First-principles data

With DFT (PBEsol), we obtain for Cr2ZrTi2CP4 (Imm2, no. 44) a mean atomic volume of 14 Å^3/atom.